Computed values

Within PBEsol+D3(BJ), Bi substituting for Se in CdZn3S3Se (Pm) (under +1% of biaxial strain in the (001) plane (on the ordered crystal's own axes), 1 in 4) (remark: doubtful: the moment doesn't fit the electron count, so bands are partly filled on this k-mesh) is found to have a net spin magnetic moment per cell of 0.852 μB and a maximum local spin moment of 0.387 μB. B substituting for Si in SiO2 (I41/amd) (1 in 10) was studied in GGA-PBEsol, where its net spin magnetic moment per cell equals 1 μB and its maximum local spin moment equals 0.161 μB.